Q: What does DFT (r2SCAN) give for a free-standing (111) nanofilm (thickness 1.11 nm) of Ir [Fm-3m, cubic] (5 atomic layers, 300 K, current along [10-1]) (remark: not checked against measurements; its moments are unsure)?
A: The ballistic conductance per width (Fermi level shifted by -0.2 eV) is 26.7 G₀/nm, the ballistic conductance per width (Fermi level shifted by -0.1 eV) is 26.9 G₀/nm, the ballistic conductance per width (Fermi level shifted by +0.1 eV) is 26.1 G₀/nm and the ballistic conductance per width (Fermi level shifted by +0.2 eV) is 24.5 G₀/nm.

Task: estimate the DFT (r2SCAN) result for a free-standing 0.51 nm thick (111) film of CoSi2 [Fm-3m] (5 atomic layers, both faces Si-terminated and cut 1.53 Å above the next Si layer, 300 K, current along [10-1]) (remark: not checked against measurements).
Answer: ballistic conductance per width 5.81 G₀/nm, ballistic conductance per cross-sectional area 0.881 ×10¹⁵ S/m², ratio to the bulk's ballistic conductance per area 1.10 and ratio to the bulk's conductivity (at the same constant relaxation time) 0.927

Task: estimate the DFT (r2SCAN) result for a free-standing (111) nanofilm (thickness 1.18 nm) of ScAl3 [Pm-3m, cubic] (5 atomic layers, with 3.5 N atoms/nm² adsorbed in an ordered layer on the top face, 300 K, current along [10-1]) (remark: not checked against measurements).
Answer: ballistic conductance per width (Fermi level shifted by -0.2 eV) 5.45 G₀/nm, ballistic conductance per width (Fermi level shifted by -0.1 eV) 5.35 G₀/nm, ballistic conductance per width (Fermi level shifted by +0.1 eV) 4.40 G₀/nm and ballistic conductance per width (Fermi level shifted by +0.2 eV) 4.95 G₀/nm

Task: estimate the DFT (r2SCAN) result for a free-standing 1.79 nm thick (100) film of Cu [Fm-3m] (10 atomic layers, 300 K, current along [001]) (remark: not checked against measurements).
Answer: ballistic conductance per width (Fermi level shifted by -0.2 eV) 23.3 G₀/nm, ballistic conductance per width (Fermi level shifted by -0.1 eV) 24.0 G₀/nm, ballistic conductance per width (Fermi level shifted by +0.1 eV) 25.4 G₀/nm and ballistic conductance per width (Fermi level shifted by +0.2 eV) 25.6 G₀/nm

Task: estimate the PBEsol + non-self-consistent spin-orbit coupling on rescaled r²SCAN geometries result for a free-standing (111) nanofilm (thickness 2.2 nm) of Rh [Fm-3m, cubic] (10 atomic layers, 300 K, current along [10-1]) (remark: not checked against measurements; functionals differ widely on its moments).
Answer: ballistic conductance per width (Fermi level shifted by -0.2 eV) 54.2 G₀/nm, ballistic conductance per width (Fermi level shifted by -0.1 eV) 53.5 G₀/nm, ballistic conductance per width (Fermi level shifted by +0.1 eV) 51.2 G₀/nm and ballistic conductance per width (Fermi level shifted by +0.2 eV) 50.7 G₀/nm

Q: What does PBEsol + non-self-consistent spin-orbit coupling on rescaled r²SCAN geometries give for a free-standing (11-20) nanofilm (thickness 0.27 nm) of Ru [P6_3/mmc, hexagonal] (2 atomic layers, 300 K, current along [1-100]) (remark: not checked against measurements; functionals differ widely on its moments)?
A: The ballistic conductance per width (Fermi level shifted by -0.2 eV) is 4.92 G₀/nm, the ballistic conductance per width (Fermi level shifted by -0.1 eV) is 4.95 G₀/nm, the ballistic conductance per width (Fermi level shifted by +0.1 eV) is 3.27 G₀/nm and the ballistic conductance per width (Fermi level shifted by +0.2 eV) is 2.54 G₀/nm.

Q: What does DFT (r2SCAN) give for a free-standing (010) nanofilm (thickness 0.4 nm) of Ru2Si [Pnma, orthorhombic] (2 atomic layers, 300 K, current along [001]) (remark: not checked against measurements; very sensitive to the Fermi level)?
A: The ballistic conductance per width (Fermi level shifted by -0.2 eV) is 2.97 G₀/nm, the ballistic conductance per width (Fermi level shifted by -0.1 eV) is 2.22 G₀/nm, the ballistic conductance per width (Fermi level shifted by +0.1 eV) is 2.81 G₀/nm and the ballistic conductance per width (Fermi level shifted by +0.2 eV) is 4.16 G₀/nm.

Task: estimate the PBEsol on rescaled r²SCAN geometries result for a free-standing (110) nanofilm (thickness 1.78 nm) of Mo [Im-3m, cubic] (8 atomic layers, with 7.1 F atoms/nm² adsorbed in an ordered layer on the top face, 300 K, current along [1-1-1]) (remark: not checked against measurements).
Answer: ballistic conductance per width 25.0 G₀/nm, ballistic conductance per cross-sectional area 1.09 ×10¹⁵ S/m², ratio to the bulk's ballistic conductance per area 0.848, ratio to the bulk's conductivity (at the same constant relaxation time) 0.621 and ratio to the clean film's ballistic conductance (along the same crystal direction) 0.792

Task: estimate the PBEsol on rescaled r²SCAN geometries result for a free-standing (110) nanofilm (thickness 0.4 nm) of AlNi [Pm-3m, cubic] (2 atomic layers, 300 K, current along [1-10]) (remark: not checked against measurements).
Answer: ballistic conductance per width 7.32 G₀/nm, ballistic conductance per cross-sectional area 1.40 ×10¹⁵ S/m², ratio to the bulk's ballistic conductance per area 1.36 and ratio to the bulk's conductivity (at the same constant relaxation time) 1.36

Q: What does RPBE on rescaled r²SCAN geometries give for a free-standing (100) nanofilm (thickness 3.1 nm) of Au [Fm-3m, cubic] (15 atomic layers, 300 K, current along [001]) (remark: not checked against measurements)?
A: The ballistic conductance per width is 33.3 G₀/nm, the ballistic conductance per cross-sectional area is 0.819 ×10¹⁵ S/m², the ratio to the bulk's ballistic conductance per area is 0.977 and the ratio to the bulk's conductivity (at the same constant relaxation time) is 0.949.

Task: estimate the DFT (r2SCAN) result for a free-standing 1.13 nm thick (110) film of MoSi2 [I4/mmm] (5 atomic layers, with 5.6 N atoms/nm² adsorbed in an ordered layer on the top face, 300 K, current along [1-10]) (remark: not checked against measurements).
Answer: ballistic conductance per width 3.40 G₀/nm, ballistic conductance per cross-sectional area 0.232 ×10¹⁵ S/m², ratio to the bulk's ballistic conductance per area 2.07, ratio to the bulk's conductivity (at the same constant relaxation time) 0.935 and ratio to the clean film's ballistic conductance (along the same crystal direction) 0.608

Task: estimate the DFT (r2SCAN) result for a free-standing (100) nanofilm (thickness 0.5 nm) of Al2Cu [I4/mcm, tetragonal] (5 atomic layers, both faces Al-terminated and cut 1.09 Å above the next Al layer, 300 K, current along [001]) (remark: not checked against measurements).
Answer: ballistic conductance per width (Fermi level shifted by -0.2 eV) 9.96 G₀/nm, ballistic conductance per width (Fermi level shifted by -0.1 eV) 9.50 G₀/nm, ballistic conductance per width (Fermi level shifted by +0.1 eV) 8.52 G₀/nm and ballistic conductance per width (Fermi level shifted by +0.2 eV) 7.83 G₀/nm

Q: What does DFT-PBEsol give for a free-standing (11-20) nanofilm (thickness 0.49 nm) of Co [P6_3/mmc, hexagonal] (4 atomic layers, 300 K, current along [0001]) (remark: not checked against measurements)?
A: The ballistic conductance per width (Fermi level shifted by -0.2 eV) is 7.98 G₀/nm, the ballistic conductance per width (Fermi level shifted by -0.1 eV) is 7.13 G₀/nm, the ballistic conductance per width (Fermi level shifted by +0.1 eV) is 7.62 G₀/nm and the ballistic conductance per width (Fermi level shifted by +0.2 eV) is 7.37 G₀/nm.

Q: What does PBEsol + non-self-consistent spin-orbit coupling on rescaled r²SCAN geometries give for a free-standing (111) nanofilm (thickness 0.43 nm) of AlRu [Pm-3m, cubic] (5 atomic layers, both faces Al-terminated, 300 K, current along [1-21]) (remark: not checked against measurements; functionals differ widely on its moments)?
A: The ballistic conductance per width (Fermi level shifted by -0.2 eV) is 4.20 G₀/nm, the ballistic conductance per width (Fermi level shifted by -0.1 eV) is 4.20 G₀/nm, the ballistic conductance per width (Fermi level shifted by +0.1 eV) is 5.08 G₀/nm and the ballistic conductance per width (Fermi level shifted by +0.2 eV) is 5.53 G₀/nm.

Q: What does r²SCAN on rescaled PBEsol geometries give for a free-standing (110) nanofilm (thickness 0.8 nm) of AlCo [Pm-3m, cubic] (4 atomic layers, with 8.9 F atoms/nm² adsorbed in an ordered layer on the top face, 300 K, current along [001]) (remark: not checked against measurements)?
A: The ballistic conductance per width (Fermi level shifted by -0.2 eV) is 9.71 G₀/nm, the ballistic conductance per width (Fermi level shifted by -0.1 eV) is 9.58 G₀/nm, the ballistic conductance per width (Fermi level shifted by +0.1 eV) is 7.55 G₀/nm and the ballistic conductance per width (Fermi level shifted by +0.2 eV) is 6.60 G₀/nm.

Q: What does RPBE on rescaled r²SCAN geometries give for a free-standing 3.01 nm thick (111) film of RhAl [Pm-3m] (35 atomic layers, both faces Al-terminated, 300 K, current along [10-1]) (remark: not checked against measurements)?
A: The ballistic conductance per width (Fermi level shifted by -0.2 eV) is 14.7 G₀/nm, the ballistic conductance per width (Fermi level shifted by -0.1 eV) is 16.0 G₀/nm, the ballistic conductance per width (Fermi level shifted by +0.1 eV) is 14.7 G₀/nm and the ballistic conductance per width (Fermi level shifted by +0.2 eV) is 16.2 G₀/nm.